First-principles data

C<sub>5</sub>HfTa<sub>2</sub>W<sub>2</sub> (Imm2, no. 44), uniaxial strain ∥ [010]: -1.2% | r2SCAN | density of states within about 0.2 eV of the Fermi level: 0.378 states/eV per atom | energy relative to the unstrained cell: 3.050 meV/atom | uniaxial stress, positive in tension: -7.738 GPa
elemental ruthenium, at a pressure of 2 GPa | r2SCAN | density of states within about 0.2 eV of the Fermi level: 0.753 states/eV per atom | mean Fermi velocity: 6.906 10⁵ m/s
HfTe<sub>4</sub>W, atomically thin sheet, using the WMoTe<sub>4</sub> cell parameters | PBE | density of states within about 0.2 eV of the Fermi level: 0.661 states/eV per atom
C<sub>2</sub>Si<sub>3</sub>Sn (P3m1, no. 156), +2.4% (0001) biaxial strain, out-of-plane dimension fixed | PBE (remark: doubtful) | density of states within about 0.2 eV of the Fermi level: 0.056 states/eV per atom
GeLaNi<sub>2</sub>Sn (I4mm, no. 107) | LDA | density of states within about 0.2 eV of the Fermi level: 0.792 states/eV per atom
W2MoCrN4 (P-3m1) | LDA (remark: doubtful) | density of states within about 0.2 eV of the Fermi level: 0.445 states/eV per atom | shear modulus (Hill average): 254.7 GPa | Young's modulus (Hill average): 633.5 GPa | elastic constant C11: 713.2 GPa | elastic constant C12: 239.2 GPa | elastic constant C13: 238.8 GPa
FeMnNi<sub>2</sub> (C2/m, no. 12), uniaxial strain ∥ [100]: +1% | PBEsol (remark: not the ground state) | density of states within about 0.2 eV of the Fermi level: 1.530 states/eV per atom | mean Fermi velocity: 2.182 10⁵ m/s | spin polarisation near the Fermi level: 7.48 % | largest spin moment on one atom: 2.157 μB
Al<sub>4</sub>Ni<sub>3</sub> (C2/m, no. 12), uniaxial strain ∥ [001]: -1% | PBE | density of states within about 0.2 eV of the Fermi level: 0.507 states/eV per atom | energy relative to the unstrained cell: 0.196 meV/atom | uniaxial stress, positive in tension: -0.457 GPa
PbSTeZn (P4/mmm, no. 123), at a pressure of 0.5 GPa | SCAN | density of states within about 0.2 eV of the Fermi level: 0.309 states/eV per atom | mean Fermi velocity: 5.704 10⁵ m/s
Se<sub>4</sub>SnTi, atomically thin sheet, -0.75% in-plane biaxial strain | LDA | density of states within about 0.2 eV of the Fermi level: 0.207 states/eV per atom | energy relative to the unstrained cell: 1.127 meV/atom | mean in-plane stress, positive in tension: -0.650 N/m
CoH<sub>3</sub>Zr (Cmcm, no. 63), non-spin-polarized | LDA (VWN) | density of states within about 0.2 eV of the Fermi level: 0.505 states/eV per atom
FeInO<sub>3</sub> (Pm-3m, no. 221) | PBE+U | density of states within about 0.2 eV of the Fermi level: 0.256 states/eV per atom | spin polarisation near the Fermi level: 32.35 % | largest spin moment on one atom: 4.052 μB
BP<sub>2</sub>Sb (P-4m2, no. 115) | PBE | density of states within about 0.2 eV of the Fermi level: 0.326 states/eV per atom
trichromium silicide (Fm-3m, no. 225) | r2SCAN (remark: doubtful) | density of states within about 0.2 eV of the Fermi level: 0.416 states/eV per atom | mean Fermi velocity: 3.148 10⁵ m/s | spin polarisation near the Fermi level: -94.73 % | largest spin moment on one atom: 1.652 μB
TiSi2TaC4 (P3m1), +1.6% biaxial strain in the (11-20) plane, other dimensions held | PBE | density of states within about 0.2 eV of the Fermi level: 0.292 states/eV per atom | energy relative to the unstrained cell: 8.130 meV/atom | mean in-plane stress, positive in tension: 6.838 GPa
ε-elemental iron | PBE | density of states within about 0.2 eV of the Fermi level: 1.268 states/eV per atom | mean Fermi velocity: 3.584 10⁵ m/s | shear modulus (Hill average): 186.6 GPa | Young's modulus (Hill average): 462.5 GPa | elastic constant C11: 548.5 GPa | elastic constant C12: 177.7 GPa; vs experiment: Fe (Im-3m): shear modulus = 81.6 GPa (293 K, soft); Fe (α, bcc, Im-3m): Young's modulus = 207 GPa (298 K)